First-principles data

Calculations on the band of the antisymmetric C-H stretch of CH2 bonded to C and N (one mode per cell) at the reacting site after the step O-H* + (O)2Hf(NEtMe)2* → (O)3Hf(NEtMe)* + HNEtMe (earlier: Hf(NEtMe)4 binds at O-H and loses NEtMe as HNEtMe, then the grafted group loses NEtMe as HNEtMe to another O-H) on SiO$_2$ (amorphous, surface OH: 4.1 nm⁻²) (1.5 nm² cell) with r2SCAN+rVV10 (remark: one small patch, and a learned potential made the glass; the product may have lower forms) yield an average interatomic distance in the bonds that stretch of 1.097 Å and a Cartesian spring constant between the bonded atoms along the internuclear axis of 28.6 eV/Å².